| crystal | symmetry | case | theory | remark | result |
|---|---|---|---|---|---|
| BaAl4 | I4/mmm | (100) surface, 4.6 Å film | PBEsol | doubtful | density of states N(E) averaged over approximately EF ± 0.2 eV 0.694 states/eV per atom |
| MoGeC2(11-20) | P3m1, #156 | 4.8 Å thick | r2SCAN | - | density of states N(E) averaged over approximately EF ± 0.2 eV 0.279 states/eV per atom |
| HfZrCN(11-20) | P3m1, #156 | 9.6 Å thick | optB88-vdW | - | density of states N(E) averaged over approximately EF ± 0.2 eV 0.437 states/eV per atom |
| SrIn2Al2 intermetallic | Imm2, #44 | (1 0 0) surface, 9.4 Å thick | PBE | - | density of states N(E) averaged over approximately EF ± 0.2 eV 0.485 states/eV per atom |
| Au2In3Sn intermetallic | R3m, #160 | (11-20) surface, 4.6 Å thick | PBEsol | doubtful | density of states N(E) averaged over approximately EF ± 0.2 eV 0.492 states/eV per atom |
| Si2CGe(11-20) | R3m, #160 | 6.7 Å thick | PBEsol | - | density of states N(E) averaged over approximately EF ± 0.2 eV 0.334 states/eV per atom |
| Li2Si | R-3m | (11-20) surface, 6.5 Å film | LDA | - | density of states N(E) averaged over approximately EF ± 0.2 eV 0.249 states/eV per atom |
| FeNi6 intermetallic | C2/m, #12 | (1 0 0) surface, 4.1 Å thick | PBEsol | - | density of states N(E) averaged over approximately EF ± 0.2 eV 1.540 states/eV per atom; spin polarization near the Fermi level -77.16 %; maximum spin magnetic moment on a single atom 2.766 μ_B |
| AlCu | R-3m | - | rev-vdW-DF2 | - | density of states N(E) averaged over approximately EF ± 0.2 eV 0.311 states/eV per atom |
| RhCo intermetallic | P-6m2, #187 | (11-20) surface, 6.6 Å thick | PBE | - | density of states N(E) averaged over approximately EF ± 0.2 eV 1.293 states/eV per atom; spin polarization near the Fermi level -48.58 %; maximum spin magnetic moment on a single atom 2.133 μ_B |
| IrNiGeSi | Pmm2, #25 | - | LDA | - | density of states N(E) averaged over approximately EF ± 0.2 eV 0.296 states/eV per atom; mean Fermi speed 5.503 10⁵ m/s |
| AuAg intermetallic | P-6m2, #187 | - | PBE | - | density of states N(E) averaged over approximately EF ± 0.2 eV 0.296 states/eV per atom; mean Fermi speed 12.59 10⁵ m/s |
| VCoB2 (vanadium cobalt boride) | I-4m2, #119 | - | vdW-DF-cx | - | density of states N(E) averaged over approximately EF ± 0.2 eV 0.496 states/eV per atom |
| antifluorite Ir2P | - | - | LDA | - | density of states N(E) averaged over approximately EF ± 0.2 eV 0.319 states/eV per atom; mean Fermi speed 9.395 10⁵ m/s |
| Au4Cu | C2/m | (001) surface, 5.8 Å film | PBE | - | density of states N(E) averaged over approximately EF ± 0.2 eV 0.299 states/eV per atom |
| Heusler TiFe2Sn | - | - | PBE | doubtful | density of states N(E) averaged over approximately EF ± 0.2 eV 0.113 states/eV per atom |
| Al2Cd intermetallic | I4/mmm, #139 | - | PW91 | - | density of states N(E) averaged over approximately EF ± 0.2 eV 0.376 states/eV per atom; mean Fermi speed 13.46 10⁵ m/s |
| SnGe (tin germanide) | Pmma, #51 | (0 0 1) surface, 12.5 Å thick hydrogen-passivated film | rVV10 | doubtful | density of states N(E) averaged over approximately EF ± 0.2 eV 0.072 states/eV per atom |
| MnNiTe2 (manganese nickel telluride) | P-3m1, #164 | (10-10) surface, 6.9 Å thick | PBEsol | - | density of states N(E) averaged over approximately EF ± 0.2 eV 0.604 states/eV per atom; spin polarization near the Fermi level 4.59 %; maximum spin magnetic moment on a single atom 3.419 μ_B |
| HfCoNiSi2 (hafnium cobalt nickel silicide) | I-4m2, #119 | (1 0 0) surface, 7.4 Å thick | RPBE | doubtful: the average over energy may be far from the value at the Fermi level itself, and can even change the other way | density of states N(E) averaged over approximately EF ± 0.2 eV 0.724 states/eV per atom |
| Ga2NAs | P3m1, #156 | - | PBEsol+D3(BJ) | - | density of states N(E) averaged over approximately EF ± 0.2 eV 0.135 states/eV per atom |
| W2MoGeSi5 | Cm, #8 | - | PBEsol | - | density of states N(E) averaged over approximately EF ± 0.2 eV 0.097 states/eV per atom; Hill shear modulus 188.9 GPa; isotropic Young's modulus in the Voigt–Reuss–Hill (VRH) scheme 441.2 GPa |
| ZrPtSi2 | Pmc21 | (010) surface, 6.9 Å film | PBE | - | density of states N(E) averaged over approximately EF ± 0.2 eV 0.696 states/eV per atom |
| Au | I4/mmm, #139 | - | PBE | - | density of states N(E) averaged over approximately EF ± 0.2 eV 0.276 states/eV per atom; mean Fermi speed 14.13 10⁵ m/s |